Computed values

1. hydroxylated monoclinic HfO2(-111), with 2.3 terminal OH and 2.3 bridging OH per nm², Cl atom (bonded to Sn, and to Hf of the surface; Cl-Sn 2.37 Å, Cl-surface Hf 2.92 Å) of intact adsorbed SnCl4, coverage 0.76 per nm²: PBEsol ΔSCF on r²SCAN+rVV10 geometries (remark: its lab check passed, but had no case like this; a bond of the surface opens) Cl 2p3/2 binding energy (referenced to the vacuum level of the adsorbate-free surface, calibrated to one measured line) 204.62 eV